We ran DFT (PBEsol) on silicon(IV) sulfide (space group C2) and found that its avg. NN distance at the S site (2 neighbors) is 2.146 Å.